Simulation summary

* Nb$_2$O$_5$ glass, reaction Nb-O + NH3 → Nb-NH2 + H-O of one molecule with one Nb-O bond, representative scissile bond of 2 Å, attacked Nb center 6-fold coordinated by O, departing O 2-fold by Nb with a bond angle of 148°: r2SCAN+rVV10 (remark: barely checked against measurements; a learned potential made the glass; other bonds change too; probably about 0.2 eV too low, to judge by coupled cluster on molecules; the search is unsure in glasses with a metal; includes the molecule's move from another atom, where it may react more easily; the attacked bond doesn't fully break) E$_{act}$ with respect to the molecule's most favorable state next to the bond 2.38 eV
* HfN (Fm-3m), interstitial vanadium diffusion: DFT (r2SCAN) Bader charge of V in the lowest-energy configuration 0.74 e, magnetic moment of the vanadium atom in the minimum-energy configuration 0 Bohr magnetons, relaxation volume in the lowest-energy state 20.4 Å³, d$_{min}$(V-N) in the lowest-energy configuration 1.96 Å, d$_{min}$(V-Hf) in the lowest-energy configuration 2.12 Å
* rhombohedral LaAlO3 (R-3c), N on O's site next to a vacancy of O, charge +3, atom: O with 1 N at 1.64 Å, 1 Al at 1.84 Å and 3 La at 2.43 to 3.23 Å, 1.6 Å from the defect: r2SCAN ΔSCF (remark: such values missed their lab check) O 1s core-electron binding energy shift (ΔCEBE) relative to the pristine lattice 2.25 eV, initial-state O 1s binding-energy shift with respect to the pristine crystal 2.70 eV, final-state contribution to the O 1s core-level shift relative to the perfect crystal -0.45 eV
* MgZnO$_2$ (Pmc2$_1$), substitutional Ir impurity at the Mg site, alloy with ordered site occupancies: r2SCAN with HSE06 band edges (remark: spin-orbit coupling matters here, and is left out; less sure for a partly filled d or f shell; the host's gap may be too narrow) (+1/+2) thermodynamic transition level above the valence band edge 1.72 eV, (+1/+2) thermodynamic transition level below the conduction band edge 2.15 eV, (0/+1) thermodynamic transition level above the valence band edge 2.66 eV, (0/+1) thermodynamic transition level below the conduction band edge 1.20 eV, (−1/0) thermodynamic transition level above the valence band edge 3.72 eV, (−1/0) thermodynamic transition level below the conduction band edge 0.14 eV
* WC (P-6m2), substitutional Hf impurity at the W site, chemical-potential range limited by precipitation of the pure elements or by vacancies forming spontaneously, without other compounds as competing phases: PBEsol on r2SCAN geometries (remark: not checked against measurements; may not be converged with the cell's size) solution energy of Hf under W-rich conditions, relative to bulk Hf 0.80 eV, solution energy of Hf under C-rich conditions, relative to bulk Hf 0.31 eV
* alpha-cristobalite SiO$_2$ (101) surface carrying 4.9 × 10¹⁴ single silanols/cm², band of the bend of OH bonded to In (mixed with the torsion of OH bonded to Si; the lower in wavenumber of 2 such; one mode per cell) at the reacting site after the step In-O-H* + HfCl4 → In-O-HfCl3* + HCl (earlier: InMe3 binds at O-H and loses Me as CH4, then H2O replaces the grafted group's Me with OH, releasing CH4 (twice)), supercell cross-section 1.6 nm²: DFT (PBEsol) (remark: such values missed their lab check in r2SCAN+rVV10; another conformer than in r2SCAN+rVV10; the product may have lower forms) harmonic frequency 793 1/cm
* adsorbed N$_2$ on θ-phase TaN(0001) with every next-layer N site taken by NH, non-dissociative adsorption, θ = 1.12 nm⁻²: rev-vdW-DF2 (remark: not checked against measurements; an idealized termination) adsorption energy, negative when adsorption is favourable -0.10 eV
* HCOOH adsorbed on the (0001) surface of ruthenium precovered with 1.3 hfac per nm², 1.59 nm² cell, hfac: hexafluoroacetylacetonate: rev-vdW-DF2 (remark: an adsorbed state may be short-lived) adsorbate net charge from Bader charge analysis 0.05 e, work function change upon adsorption, ΔΦ -0.26 eV, highest harmonic wavenumber of the adsorbate 3010 1/cm
* reaction Al(CH3CH(CH2)CH3)3Br* + ZrBr3* → Al(CH3CH(CH2)CH3)2Br* + Zr(CH3CH(CH2)CH3)Br3* on Al-terminated D023-ZrAl3(110): harmonic transition-state theory on RPBE//rev-vdW-DF2 log₁₀(k$_1$/s⁻¹), forward step, per site with θ = 1 for each adsorbed reactant, T = 200 °C 0.0, log₁₀(k$_1$/s⁻¹), forward step, per site with θ = 1 for each adsorbed reactant, T = 300 °C 2.1, log₁₀(k$_1$/s⁻¹), forward step, per site with θ = 1 for each adsorbed reactant, T = 400 °C 3.6, log₁₀(k_−1/s⁻¹), reverse step, per site with θ = 1 for each reacting adsorbate, T = 300 °C 0.0
* Ge/Sn co-substituted ZrO$_2$ (monoclinic, P21/c) with cation fractions of 3.12% and 3.12%, respectively, σ = 0, single SQS configuration, Zr$_{30}$GeSnO$_{64}$: HSE06 on r2SCAN+rVV10 geometries (remark: not checked against measurements) computed electronic band gap (counting any defect levels) 5.03 eV
* reaction ScCl3* + SiH3* → ScCl2* + SiH3Cl* on Sc/Si-terminated ScSi(010) (axes c < a < b): harmonic transition-state theory on r2SCAN+rVV10//rev-vdW-DF2 (remark: the same calculation in rev-vdW-DF2 missed its lab check on barriers; no saddle was found on the path) log₁₀(k$_1$/s⁻¹), forward step, per site with θ = 1 for each adsorbed reactant, T = 200 °C -13.2, log₁₀(k$_1$/s⁻¹), forward step, per site with θ = 1 for each adsorbed reactant, T = 300 °C -8.6, log₁₀(k$_1$/s⁻¹), forward step, per site with θ = 1 for each adsorbed reactant, T = 400 °C -5.4, log₁₀(k_−1/s⁻¹), reverse step, per site with θ = 1 for each reacting adsorbate, T = 300 °C 10.0
* solid La2(C4H14NSi2)6 (C4H14NSi2 has SMILES C[SiH](C)[N-][SiH](C)C), molecular crystal, sp. gr. P-1, Z(primitive) = 2: r2SCAN-D4//rev-vdW-DF2 (remark: the same calculation in rev-vdW-DF2 missed its lab check on differences between like compounds; melting and decomposition are ignored; this method overstates metal-organics' vapor pressures, on average over tenfold) base-10 logarithm of the vapor pressure in Pa at 25 °C -3.7, base-10 logarithm of the vapor pressure in Pa at 100 °C 1.7, base-10 logarithm of the vapor pressure in Pa at 150 °C 4.2, base-10 logarithm of the vapor pressure in Pa at 200 °C 6.1
* alpha-Al2O3 (R-3c), Si on Al's site next to Y on Al's site, charge 0, spin 1/2, about C3 symmetry, nucleus: Y with 6 O at 2.14 to 2.17 Å, part of the defect, 2.78 Å from the atom with the most spin: PBEsol on HSE06 geometries (remark: this charge is never the stable one; the isotropic part lacks core polarization) A$_{iso}$(⁸⁹Y) -3.80 MHz, A$_{dip}$(⁸⁹Y) (A∥ = A$_{iso}$ + 2A_dip) -1.31 MHz
* AlH(dmap) adsorbed on Ni(111), dmap: 1-dimethylamino-2-propoxide: rev-vdW-DF2 (remark: some starts fell apart, so it may be short-lived) shortest adsorbate-to-substrate Al–Ni bond distance 2.32 Å, shortest adsorbate-to-substrate O–Ni bond distance 1.98 Å, longest carbon-carbon bond length in the adsorbate 1.53 Å, C-O bond length of the adsorbed species 1.44 Å, Al-N bond length of the adsorbed species 2.14 Å, maximum C–N bond distance in the adsorbate 1.50 Å
* Sr-doped antipolar orthorhombic Pbca Hf$_{0.5}$Zr$_{0.5}$O$_2$ with 3.12% Sr on the cation sites and 1.56% charge-compensating O vacancies on the O sites, epitaxially strained to the (111) plane of the polar phase at 0% biaxial strain, in its own lowest-energy orientation, single Zr$_{16}$Hf$_{15}$SrO$_{63}$ SQS: HSE06 on r2SCAN+rVV10 geometries (remark: not checked against measurements) computed electronic band gap (counting any defect levels) 5.58 eV
* the gas-phase protolysis GeCl2I2 + HI → GeClI3 + HCl: PBE0-D3(BJ)//ωB97X-D3(BJ) (remark: the same calculation in ωB97M-V missed its lab check on activation energies) activation enthalpy at 298 K relative to the separated reactants on the singlet surface 111.9 kJ mol⁻¹
* diffusion of the pair of substitutional Si and a vacancy on Al sites in bulk L12 Al3Sc: DFT (PBEsol) (remark: not checked against measurements) E$_m$ 1.06 eV
* O_i in a-Ga-Zn-O (Ga:Zn = 2:1), at a site where it rests at charge 0 as a peroxide ion, with O bonded to Ga at 1.96 Å, Zn at 2.02 Å, and O bonded to Zn at 1.98 Å, Ga at 1.98 Å, Fermi level at the conduction band minimum, against ½O2: DD-PBE0 (remark: a learned potential made the glass; not checked against measurements, and a related check on crystals missed; one site in one model) defect formation energy, q = 0 1.14 eV
* gas-phase ligand exchange CoCp2 + Al(CH3)3 → Co(CH3)Cp + Al(CH3)2Cp: ωB97M-V//ωB97X-D3(BJ) (ωB97X-V for some structures) (remark: not checked against measurements; spin-contaminated) transition-state enthalpy (298 K, doublet, step 2 of 2) relative to infinitely separated reactants 70.4 kJ mol⁻¹
* ZrCl4 adsorbed on 4H-SiC(000-1), with one H on each top C atom, coverage 1.02 per nm², intact: r2SCAN+rVV10 Q$_{Bader}$(adsorbate), net -0.01 e, adsorption-induced vacuum level shift 0.08 eV
* reaction Ni(CH2CHCH2)(Cp)* → Ni(CH2CHCH)(Cp)* + H* on Si-terminated NiSi2(111) precovered with 5.2 CH2CHCH2 per nm², cell cross-section 1.15 nm^2: optB88-vdW//rev-vdW-DF2 (remark: the same calculation in rev-vdW-DF2 missed its lab check on clean surfaces' barriers; the layer has a lower arrangement that the search missed; the surface itself rearranges; counts from the reactant's rearranged layer; the top may be too high, as its layer is in a higher form than the reactant's; the search may have missed a lower arrangement of the layer; it binds differently on the clean surface) E$_{TS}$(covered) − E$_{TS}$(clean), both relative to the gas phase 1.71 eV
* H interstitial in amorphous In-Hf-Zn-O (In:Hf:Zn = 3:1:2), E$_F$ at the CBM, referenced to ½H$_2$: HSE06 (relaxed in HSE06) (remark: a learned potential made the glass; not checked against measurements) σ(E$_f$) over sites, q = +1 0.27 eV, std. dev. of ΔE$_f$ among defect sites (charge state -1, only hydride sites kept at -1) 0.34 eV
* B substituting for Si at the (101) twin boundary in MnP-type NiSi, substituting for Si 2.6 Å from the boundary plane, one solute atom per 1.01 nm²: DFT (r2SCAN) (remark: not checked against measurements) ΔE$_{seg}$ from a substitutional site in bulk NiSi (negative = attractive) -0.03 eV
* short-circuited TiN(111)/Pca2_1-Hf$_{0.5}$Zr$_{0.5}$O$_2$(001)/TiN(111) heterostructure with each electrode terminated by its N plane, cation-ordered alloy, 8 cation planes thick, rocksalt TiN coherently strained to the film, sharp interfaces, no domain walls, P with respect to cubic fluorite, oxygen excess of 1/2 per outermost cation at the upper interface, P away from that interface: RPBE on r2SCAN+rVV10 geometries (remark: not checked against measurements; an electrode reconstructed; an electrode reconstructed in the reference capacitor; includes any change in the interface's reconstruction) uncorrected oxygen incorporation energy at the stoichiometric interface with respect to O$_2$ at 0 K -3.33 eV per O added